oxygen vacancy with incorporated nitrogen near the interface between amorphous HfO$_2$ and the amorphous In$_3$GaZn$_2$O$_8$ beneath it, a-HfO$_2$ side of interface 2, d = 0.0 Å / DFT-HSE06 (remark: one site in one model) / total spin magnetic moment (q = -1) 0.00 Bohr magnetons / minimum bond length at the N atom (N–Zn bond), charge state -1 1.964 Å / intrinsic atomic orbital charge, N atom, q = -1 -1.16 e
O-vacancy complex with 2 N in place of 2 neighboring O, near the interface between amorphous Al$_2$O$_3$ and the amorphous InGaZnO$_4$ beneath it, a-InGaZnO$_4$ side of interface 2, d = 0.7 Å / DFT-HSE06 (remark: one site in one model) / total spin magnetic moment (q = +2) 0.00 Bohr magnetons
one Xe atom on free-standing graphene with a ten-atom hole (two fused rings) whose 8 rim atoms each carry one H, at its physisorption site / r2SCAN+rVV10 / net spin magnetic moment μ$_s$ 0.00 Bohr magnetons
Ge_Sn substitutional impurity in free-standing monolayer SnS with a puckered honeycomb lattice / DFT-HSE06 (remark: such sites, shapes and spins missed their lab check) / net spin magnetic moment (q = 0) 0.0 Bohr magnetons / nearest-neighbour Ge–S distance in charge state 0 2.38 Å / net Bader charge of Ge in the 0 charge state 0.91 e
Cu on N's site in free-standing monolayer h-BN / DFT-HSE06 (remark: such sites, shapes and spins missed their lab check) / net spin magnetic moment (q = 0) 0.0 Bohr magnetons / nearest-neighbour Cu–B distance in charge state 0 1.97 Å / net Bader charge of Cu in the 0 charge state -0.03 e / net spin magnetic moment (q = -1) 1 Bohr magnetons / nearest-neighbour Cu–B distance in charge state -1 1.99 Å / net Bader charge of Cu in the -1 charge state -0.20 e
N interstitial inside the layer of free-standing monolayer 1T-SnSe$_2$ / DFT-HSE06 (remark: the same atoms are lower as another defect; such sites, shapes and spins missed their lab check) / net spin magnetic moment (q = +2) 1 Bohr magnetons / nearest-neighbour N–Se distance in charge state +2 1.81 Å / net Bader charge of N in the +2 charge state -1.18 e / net spin magnetic moment (q = +1) 0.0 Bohr magnetons / nearest-neighbour N–Se distance in charge state +1 1.86 Å / net Bader charge of N in the +1 charge state -1.22 e
freestanding 2H-MoSe$_2$ monolayer with neighboring Mo and Se vacancies / DFT-HSE06 (remark: may be a broken-symmetry spin state; such sites, shapes and spins missed their lab check) / net spin magnetic moment (q = -2) 0.0 Bohr magnetons
O vacancy near the interface of Hf$_{0.5}$Zr$_{0.5}$O$_2$/SiO$_2$ on Si(001), 1.7 Å into the amorphous SiO2 from interface 3, the second interface of SiO2 with Hf0.5Zr0.5O2, at a site bonded to 2 Si / DFT-HSE06 (remark: one site in one model) / total spin magnetic moment (q = +2) 0.00 Bohr magnetons / d$_{min}$(Si–Si) across the vacancy, q = +2 4.51 Å